## near-interface N DB (backed by 2 Si) in the SiO2/Si3N4 stack, 2.9 angstroms inside the Si3N4 (amorphous) from interface 2
TASK results
remark: one site in one model; shallow levels aren't counted
stable charge state at the a-Si3N4 VBM: 0.00 e
equilibrium charge state at EF = EC in a-Si3N4: -1 e